Calculated properties

## two-atom system of uncharged N and I in free space, lowest potential curve found, separated-atom asymptote set to zero
scalar-relativistic LDA results
remark: not checked against measurements
interaction energy (1.1 Å apart): 39.90 eV
interaction energy (1.2 Å apart): 22.66 eV
interaction energy (1.3 Å apart): 11.82 eV
interaction energy (1.4 Å apart): 5.149 eV
interaction energy (1.5 Å apart): 1.146 eV
interaction energy (1.6 Å apart): -1.177 eV

## an isolated pair of neutral Al and Si atoms, lowest electronic state found, relative to the separate atoms
scalar-relativistic Hartree-Fock results
remark: not checked against measurements
interaction energy (0.9 Å apart): 74.24 eV
interaction energy (1 Å apart): 51.29 eV
interaction energy (1.1 Å apart): 36.54 eV
interaction energy (1.2 Å apart): 26.47 eV
interaction energy (1.3 Å apart): 19.26 eV
interaction energy (1.4 Å apart): 13.59 eV